With HSEsol, we obtain for α-GaO₂H a magnetic moment of 0.00 μB/atom.

Calculations on ZnRbH₂ (P4/mbm) with r2SCAN+rVV10 yield a density of 2.90 g/cm³, an energy above competing phases of 211 meV/atom, a cohesive energy of 1.88 eV/atom and a states at Fermi level of 0.10 per eV per atom.

With r²SCAN, we obtain for the point defect Hᵢ in In₄NiLa (Cmcm) a binding energy of one added H atom of -0.14 eV, a volume that one added H atom takes up of 3.3 Å³ and a change of the cell's net moment with one H atom added of 0.00 μB.

With r²SCAN, we obtain for CdSr₂BaKAsS₃ (Pm) a volume of 29.8 Å³/atom.